First-principles data

formula  space group  case  method  remark  result
[In(OH)3-OSi(OH)3]⁻ + OH⁻ reaction (In–O bond cleavage, aqueous, cluster model of In silicate)  -  explicit solvation by 3 extra waters, 1 molar etchant, hydrolytic mechanism  PBE0-D3(BJ)/SMD//B3LYP-D4  this method missed its lab check; the change with temperature is unreliable; continuum solvation is poor at so high a charge; the metal has fewer neighbors than in many solids, so may react far more easily than its film; the metal may hold too few waters; ωB97M-V's barriers on metals are below measured ones; forms with a further bridge, which can be much lower, were left out  log10 of the Eyring rate per bond in s⁻¹ (80 °C, 1 mol/L of etchant) 7.2
reactant complex of the gas-phase reaction Si(CH3)3(NHSi(CH3)3) + SiF(OH)(OSiH3)2 → Si(CH3)3(OSiF(OSiH3)2) + Si(CH3)3(NH2)  -  singlet; second reactant: a molecular model of a silanol beside a fluoride; surface modeled: silica  PW6B95-D3(BJ)//ωB97X-D3(BJ)  not checked against measurements  enthalpy at 298 K relative to the separated reactants -42.5 kJ/mol
reaction Al(Me-amd)(C2H5)* → Al(C2H5)* + Me-amd* on Al-terminated RuAl(100)  -  Me-amd: N,N'-dimethylacetamidinate  r2SCAN+rVV10//rev-vdW-DF2  the same calculation in rev-vdW-DF2 missed its lab check  activation barrier from the adsorbed reactant 0.78 eV
otherwise H-covered Ge(110)  -  gain peak (mostly the Ge-H stretch of GeH bonded to three Ge) in the infrared difference spectrum (after less before, reacting groups only, field normal to the surface, 20 cm-1 line width) of the step Si2H6(g) → Si2H5* + H* (at two bonded surface atoms (bare Ge and bare Ge)), 1.4 nm² cell  r2SCAN+rVV10  not checked against measurements; this method's intensities are noisy on Si and Ge, and weak ones by twofold or more; the product may have lower forms  infrared intensity gained (per cell, as that of one line of the same height) 27 km/mol
an isolated pair of neutral N and Cr atoms  -  lowest electronic state found, relative to the separate atoms  scalar-relativistic r2SCAN  not checked against measurements  interaction energy (0.8 Å apart) 57.64 eV; interaction energy (0.9 Å apart) 30.45 eV; interaction energy (1 Å apart) 15.35 eV; interaction energy (1.1 Å apart) 6.545 eV; interaction energy (1.2 Å apart) 1.341 eV; interaction energy (1.3 Å apart) -1.594 eV
alpha-molybdenum disilicide  I4/mmm, tetragonal  J ∥ [100] on (001), single crystal, Fuchs-Sondheimer-type diffuse surfaces with p = 0  r2SCAN + a Boltzmann size-effect model  not checked against measurements; its bulk resistivity comes from a calculation that missed its lab check  square-wire resistivity at 295 K (5 nm wide) 105 μΩ cm; square-wire resistivity at 295 K (10 nm wide) 64.3 μΩ cm; square-wire resistivity at 295 K (20 nm wide) 42.1 μΩ cm
the gas-phase reaction TaCl(NMe2)4 → Ta(NMe2)4 + Cl  -  -  PBE0-D3(BJ)  -  Ta-Cl distance to the leaving ligand in the reactant 2.459 Å; total Wiberg-Mayer bond order to the leaving ligand 0.61; relaxed force constant of the bond that breaks 131 N/m; Bader charge on the leaving ligand in the reactant -0.72 e; electronic dissociation energy to unrelaxed fragments 544 kJ/mol
amorphous InGaZnO4 (cooled at 270 K/ps)  -  O atom (neighbours Ga at 1.88 Å (which has 3 O), Zn at 2.05 Å (5 O), Zn at 2.10 Å (4 O), In at 2.17 Å (6 O); 2.9 Å from the defect) at an O vacancy (charge +1; the missing O was bonded to 1 In, 1 Ga and 2 Zn; nearest metals Ga at 1.6 Å, Zn at 2.1 Å, In at 2.3 Å, Zn at 2.7 Å and Ga at 3.4 Å)  HSE06 on r2SCAN geometries  a learned potential made the glass; the structure isn't a minimum in HSE06; this form is never the stable one in HSE06  net s spin on the atom (in its PAW sphere) 0.004 electrons; net p spin on the atom (in its PAW sphere) 0.061 electrons